DFT results

We ran PET-OMat-S (machine-learned potential) on substitutional niobium on the tungsten site in TaWGeSi3 [P4mm] (substituted fraction x = 1/4) and found that its substitution energy is -0.6 eV.

We ran r2SCAN+SOC on substitutional tungsten on the vanadium site in intermetallic VIr6Rh [P4/mmm] (substituted fraction x = 1/4) (remark: doubtful: it includes the strain energy of another functional's geometry) and found that its substitution energy is 0.7 eV.

When substitutional rhodium on the vanadium site in barium vanadium oxide Ba3V2O8 [R-3m] (substituted fraction x = 1/4) is calculated with r2SCAN, the substitution energy is 9.0 eV.

When P substituting for N in RbVN2 [Fd-3m] (1 in 16) is calculated with PBEsol (remark: doubtful: the cell's symmetry or starting geometry may have kept it from a lower structure), the substitution energy is 1.6 eV.